Task: estimate the HSE06 on r2SCAN geometries result for a Zn atom (bonded to 4 O; to 5 O without the defect; 2.33 Å from the defect) at an O vacancy holding one H (charge +1; as H on metal; the missing O was bonded to 1 In and 2 Zn; nearest metals Zn at 2.0 Å, In at 2.1 Å, Zn at 2.3 Å, Ga at 2.8 Å and Ga at 3.0 Å) in InGaZnO<sub>4</sub> with an amorphous structure (remark: such values missed their lab check; a learned potential made the glass).
Answer: quadrupole coupling C_Q of ⁶⁷Zn -16.4 MHz